polar o-HfO$_{2}$ co-doped on the cation sublattice with Al (6.25%) and Nb (6.25%), lattice-matched to the polar phase's (001) plane under +2% biaxial strain, own minimum-energy orientation, cation disorder from a single Hf$_{28}$Al$_{2}$Nb$_{2}$O$_{64}$ SQS
functional: PBEsol
remark: not checked against measurements
energy relative to the monoclinic film: 73.1 meV per formula unit